Calculated properties

We ran DFT (PBEsol) on ordered ZrSn0.5Ge0.5 [Pmc2_1, no. 26] and found that its volume is 20.3 Å³ per atom.

When AgGaP2S6 [C2, no. 5] is calculated with r2SCAN+D3(BJ), the volume is 20.4 Å³ per atom.

When Ti2Al [Pnma, no. 62] is calculated with EAM (force field) (remark: doubtful: it relaxed to a cell whose proportions differ from the given one's by over 8%), the volume is 17.1 Å³ per atom.

When Ti6NiAg3Al2 [I4mm, no. 107] is calculated with DFT (PBEsol), the volume is 15.6 Å³ per atom.

When TiPtAl2 [P4/mmm, no. 123] is calculated with DFT (r2SCAN), the volume is 15.2 Å³ per atom.

We ran MS-PBEl on Pb2CdTeSe2 [C2] and found that its volume is 29.2 Å³ per atom.

We ran vdW-DF2 on SbNO [Cc, no. 9] and found that its volume is 21.5 Å³ per atom.

We ran PET-OMat-S (machine-learned potential) on ZrHf2S [Cmcm, no. 63] and found that its volume is 19.2 Å³ per atom.

We ran DFT (r2SCAN) on SrPd3CuAg [P6_3/mmc, no. 194] and found that its volume is 18.7 Å³ per atom.

We ran DFT (PBEsol) on VGa3 [I4/mmm, no. 139] and found that its volume is 14.2 Å³ per atom.

When Cd2SnSe3S [Cm, no. 8] is calculated with hybrid DFT (HSE06), the volume is 29.6 Å³ per atom.

When TiPdNiSn [F-43m] is calculated with DFT (PBEsol), the volume is 15.1 Å³ per atom.

When TaCu2Co3Al3 [Amm2, no. 38] is calculated with DFT (r2SCAN), the volume is 12.8 Å³ per atom.

When ZrW2MoN2 [P4mm, no. 99] is calculated with PET-MAD-S 1.6 (machine-learned potential), the volume is 12.8 Å³ per atom.

We ran DFT (r2SCAN) on RbCdInI4Br2 [C2, no. 5] and found that its volume is 42.5 Å³ per atom.

We ran PET-OMat-S (machine-learned potential) on Ni6Cu3Sn2Sb [P-3m1, no. 164] and found that its volume is 13.3 Å³ per atom.

We ran PET-OMAD-S+D3(BJ) (machine-learned potential) on BeCd4SeS4 [P1, no. 1] and found that its volume is 22.0 Å³ per atom.

We ran hybrid DFT (HSE06) on ordered In0.5Ga0.5P [Cm, no. 8] and found that its volume is 22.9 Å³ per atom.

When MgIn2Se4 [I-42m, no. 121] is calculated with MACE-MPA-0 (machine-learned potential), the volume is 29.7 Å³ per atom.

When Pd2NiAu3Sn6 [C2/m, no. 12] is calculated with MACE-MPA-0 (machine-learned potential), the volume is 21.6 Å³ per atom.

When CaRuRhC2 [I-4m2, no. 119] is calculated with DFT (PBEsol), the volume is 13.7 Å³ per atom.

When NiYb [Pnma] is calculated with DFT (PBEsol), the volume is 19.0 Å³ per atom.

We ran r2SCAN+D3(BJ)-ATM on YAlN2 [Pna2_1, no. 33] and found that its volume is 13.6 Å³ per atom.

We ran MACE-MPA-0 (machine-learned potential) on Fe2Pd6Au [Fmmm, no. 69] and found that its volume is 15.1 Å³ per atom.

We ran SevenNet-l3i5 (machine-learned potential) on MgBeZn2O4 [I-42m, no. 121] and found that its volume is 10.8 Å³ per atom.

When Ag6Al [R-3, no. 148] is calculated with DFT (PBEsol), the volume is 16.4 Å³ per atom.

When InGa [Cmmm] is calculated with PET-OMat-S (machine-learned potential), the volume is 23.3 Å³ per atom.

We ran DFT (r2SCAN) on Mg4AgIn5 [P4/mmm, no. 123] and found that its volume is 22.2 Å³ per atom.

We ran EAM (force field) on Pd2Pt [P-1, no. 2] and found that its volume is 14.7 Å³ per atom.

We ran DFT (PBEsol) on BaMg2P2O8 [P-3, no. 147] and found that its volume is 15.2 Å³ per atom.

We ran DFT (PBEsol) on Ta3Cu2Al3 [P3m1, no. 156] and found that its volume is 16.2 Å³ per atom.

When Ti10Mn8FeRu [I4/mmm, no. 139] is calculated with DFT (PBEsol), the volume is 12.9 Å³ per atom.